* HfV2C3 (space group Immm, no. 71): DFT-PBE (remark: doubtful: it includes the strain energy of another functional's geometry) mixing energy relative to HfC and VC in the Fm-3m structure 116.5 meV atom⁻¹